Simulation summary

Q: What does PET-OMat-S (machine-learned potential) give for ordered W<sub>0.5</sub>Mo<sub>0.5</sub>N in No. 25 (uniaxially strained by +1% along [100])?
A: The atomic volume is 10.3 Å³ per atom.